Computed values

NZP-type calcium zirconium phosphate, free holes by HSE06+SOC (remark: The holes are so heavy that they may hop rather than move in bands, which the calculation assumes) => 600 K Seebeck coefficient when doped to 1e+18 carriers per cubic centimeter 764 uV/K, 600 K Seebeck coefficient when doped to 1e+19 carriers per cubic centimeter 566 uV/K, 600 K Seebeck coefficient when doped to 1e+20 carriers per cubic centimeter 368 uV/K, 600 K Seebeck coefficient when doped to 1e+21 carriers per cubic centimeter 177 uV/K
Ba2Si5N8 (Pmn2_1) by r2SCAN => static k value 12
Al3CrS6 (R3), at 300 K by r2SCAN => frequency at 50% cumulative lattice thermal conductivity 83 cm⁻¹, frequency at 90% cumulative lattice thermal conductivity 181 cm⁻¹
TaFeB (P-62m) by r2SCAN => αV/3 at room temperature 5.9 ppm/K, mean CLTE, 300 K to 1000 K 6.9 ppm/K, coefficient of thermal expansion at room temperature in the full quasiharmonic approximation 6.0 ppm/K, average Gruneisen parameter at room temperature 1.48, (∂P/∂T)_V at room temperature 4.6 MPa/K, relative volume increase due to zero-point motion 0.53 % of volume
SrGe2O5 (Cmce), at 300 K by r2SCAN => force from third-order IFCs as % of that from second-order IFCs at classical thermal displacements 14, percentage of the inverse lifetime of heat-carrying phonons due to four-phonon collisions 18, 100 × κC/(κP + κC) 16
Rb2S2 (P-62m) by r2SCAN+rVV10 and r2SCAN (remark: signs depend on the cell's orientation) => piezoelectric matrix element d11 (strain-charge form) -3.2 pC/N
ordered CuGaSe1.5S0.5 (C2), at 300 K by r2SCAN => κph 7.0 W/m-K, isotopically pure κph 7.0 W/m-K, lattice thermal conductivity κL for 100 nm grains 3.0 W/m-K, thermal diffusivity of the lattice 3.8 mm²/s, CV 1.85 MJ/(m³ K), heat-capacity-weighted phonon–phonon linewidth in per cent of frequency 2.1
CaSeO4 (calcium selenate) (Cmce), free holes by HSE06+SOC => 900 K Seebeck coefficient when doped to 1e+18 carriers per cubic centimeter 834 uV/K, 900 K Seebeck coefficient when doped to 1e+19 carriers per cubic centimeter 636 uV/K, 900 K Seebeck coefficient when doped to 1e+20 carriers per cubic centimeter 438 uV/K, 900 K Seebeck coefficient when doped to 1e+21 carriers per cubic centimeter 242 uV/K
Zn2GeSiP4 (I-4), holes by HSE06+SOC => (PF/τ)_max (300 K) 17 ×10¹⁰ W/(m K² s), (PF/τ)_max (600 K) 48 ×10¹⁰ W/(m K² s), (PF/τ)_max (900 K) 82 ×10¹⁰ W/(m K² s)
AgCuGa2Te2Se2 (C2), free holes by r2SCAN+SOC (remark: The undoped crystal's own electrons and holes change the coefficient by 10 μV/K or more up to 10¹⁸ per cm³ at 600 K and up to 10¹⁹ at 900 K, and the second set's often at heavier doping and lower temperature too. Those values, of which some even have their sign reversed, hang on the gap, and on giving electrons and holes the same relaxation time. r2SCAN usually makes a gap too narrow. HSE06 gives these bands a gap of 1.07 eV) => (PF/τ)_max (300 K) 7.3 ×10¹⁰ W/(m K² s), (PF/τ)_max (600 K) 26 ×10¹⁰ W/(m K² s), (PF/τ)_max (900 K) 44 ×10¹⁰ W/(m K² s)
K3LiP2O7 (C222_1) by r2SCAN => static k value 6
AgAl5Te8 (P-42m), electrons by HSE06+SOC => 600 K Seebeck coefficient when doped to 1e+18 carriers per cubic centimeter -612 uV/K, 600 K Seebeck coefficient when doped to 1e+19 carriers per cubic centimeter -415 uV/K, 600 K Seebeck coefficient when doped to 1e+20 carriers per cubic centimeter -230 uV/K, 600 K Seebeck coefficient when doped to 1e+21 carriers per cubic centimeter -90 uV/K
Mg2Al2Te2S3 (P-3m1), free holes by HSE06+SOC => 600 K Seebeck coefficient when doped to 1e+18 carriers per cubic centimeter 497 uV/K, 600 K Seebeck coefficient when doped to 1e+19 carriers per cubic centimeter 301 uV/K, 600 K Seebeck coefficient when doped to 1e+20 carriers per cubic centimeter 128 uV/K, 600 K Seebeck coefficient when doped to 1e+21 carriers per cubic centimeter 34 uV/K
Ba2LaSnS5 (Cmc2_1), free holes by r2SCAN+SOC (remark: The undoped crystal's own electrons and holes change the coefficient by 10 μV/K or more up to 10²¹ per cm³ at 300 K, up to 10²¹ at 600 K and up to 10²¹ at 900 K, and the second set's often at heavier doping and lower temperature too. Those values, of which some even have their sign reversed, hang on the overlap, and on giving electrons and holes the same relaxation time. r2SCAN can close a real gap. HSE06 gives these bands no gap) => (PF/τ)_max (300 K) 0.057 ×10¹⁰ W/(m K² s), (PF/τ)_max (600 K) 0.12 ×10¹⁰ W/(m K² s), (PF/τ)_max (900 K) 0.27 ×10¹⁰ W/(m K² s)
Y(CN2)F (P2_1/m), at 600 K by r2SCAN => frequency at 50% cumulative lattice thermal conductivity 81 cm⁻¹, frequency at 90% cumulative lattice thermal conductivity 227 cm⁻¹
CoTiF6 (R-3), at 300 K by r2SCAN+U => κph 4.2 W/m-K, isotopically pure κph 4.2 W/m-K, lattice thermal conductivity κL for 100 nm grains 3.6 W/m-K, thermal diffusivity of the lattice 1.6 mm²/s, CV 2.61 MJ/(m³ K), heat-capacity-weighted phonon–phonon linewidth in per cent of frequency 3.2